According to r2SCAN, NbCuO3 (R-3) (remark: doubtful) has a formation energy of -2.12 eV/atom.

According to MS1, Al6RhRuNb4 (P-3m1) has a formation energy of -0.58 eV/atom.

According to HSE06, a (100)-oriented surface of Ga2InP3 (C2/m) (film thickness 6.0 Å) has a computed smallest direct gap of 1.212 eV.

According to TASK, Na5RbAs2 (P3m1) has an onset of strong absorption (10 per μm) of 2.823 eV, a reflectance at 589 nm of 17.65 %, a refractive index at 589 nm of 2.436, an extinction coefficient at 589 nm of 0.162, a refractive index at 193 nm of 1.583 and an extinction coefficient at 193 nm of 1.379.

According to r2SCAN, Hg2Mg2Se3S (Pm) has an elastic Debye temperature of 189.8 K.

At the HSE06 level, a (100)-oriented surface of AlRu4Ti3 (I4/mmm) (film thickness 4.3 Å) shows a work function of 4.50 eV.

At the PBEsol level, dizirconium carbide (Zr2C) (P-3m1) shows a density of states within about 0.4 eV of the Fermi level of 0.828 states/eV per atom.

At the PET-OMAD-S (machine-learned potential) level, Ti2Zr2As4TeSe3 (C2) shows a shear modulus (Hill average) of 60.03 GPa, a Young's modulus (Hill average) of 147.1 GPa, a highest zone-centre vibration of the computed cell of 291.1 cm⁻¹, an energy of mixing from ZrTiAs2Te2 and ZrTiAs2Se2 in the Imm2 structure of 15.59 meV/atom, a Poisson's ratio (Hill average) of 0.225 and a longitudinal speed of sound in a polycrystal of 5.013 km/s.

At the r2SCAN level, a (11-20)-oriented surface of CrLiSe2 (R-3m) (film thickness 7.3 Å) shows a mean distance to the nearest neighbour of 2.477 Å, a distance between the film's outermost nuclei of 5.739 Å and a shortest distance between two atoms of 2.413 Å.

According to r2SCAN, a (11-20)-oriented surface of Zn4CdS2Se3 (R3m) (film thickness 6.0 Å) has an electron affinity of 3.63 eV.

Experimentally, undoped Sc2O3 (cubic, Ia-3) has a band gap of 6.0 eV. According to vdW-DF-cx, Cr substituting for Sc (site 3 of 3) in B-type Sc2O3 (C2/m) (1 in 12) has a computed widest gap near the Fermi level of 1.699 eV and a computed gap between filled and empty levels of 1.699 eV.

According to r2SCAN0, a neutral Ge vacancy in Li2SnGeS4 (Cm) (32-atom cell) has a computed widest gap near the Fermi level of 2.228 eV and a computed gap between filled and empty levels of 2.228 eV.

According to PBEsol, Cd at the Sb position in SnAlZr10Sb4 (I422) (25% Cd-doped) has a density of states within about 0.4 eV of the Fermi level of 0.858 states/eV per atom.

According to PBEsol, a (100)-oriented surface of IrCr (Pmma) (film thickness 8.3 Å) has a surface energy of 2.89 J/m2.

At the PET-MAD-S 1.6 (machine-learned potential) level, FrNa2Li3P2 (R-3m) shows a formation energy of -0.47 eV/atom.

According to r2SCAN, a (110)-oriented surface of RhMnHf2 (P4/mmm) (film thickness 4.5 Å) has a magnetic moment of 0.61 μB/atom.

At the HSE06 level, Rh at the Co position in Co3Ta (P63/mmc) (1/18 substitution) (remark: doubtful: it includes the strain energy of another functional's geometry) shows a substitution energy of -1.11 eV.

At the PET-OMat-S (machine-learned potential) level, the (10-10) surface of MgNi2In (P63/mmc) (7.4 Å film) shows a surface energy of 1.51 J/m2.

At the HSE06 level, the neutral Te vacancy (next to 3 Hf) in a sheet of TiHf2Te6 (27-atom supercell, elemental reference states) (remark: doubtful: it includes the strain energy of another functional's geometry) shows a formation energy of 2.89 eV.

According to r2SCAN+D3(BJ), a 2D slab of Mo5Se8Te2 (Cm) (2L) has a mean distance to the nearest neighbour of 2.547 Å, a height between the outermost atoms of 10.55 Å and a mean spacing of the layers of 6.684 Å.

At the rVV10 level, Mg at the Pt position in 1T-platinum diselenide (11.1% Mg-doped) shows a density of states within about 0.4 eV of the Fermi level of 0.333 states/eV per atom.

According to PBEsol, Ga3La (C2/m) has a volume of 20.9 Å³/atom.

According to r2SCAN, Al6Cu2CoIr3 (Pmm2) has a density of states within about 0.4 eV of the Fermi level of 0.308 states/eV per atom, a spin polarisation near the Fermi level of -9.66 % and a largest spin moment on one atom of 1.013 μB.

At the WC level, CuMoZr2 (Fm-3m) shows a density of states within about 0.4 eV of the Fermi level of 0.732 states/eV per atom.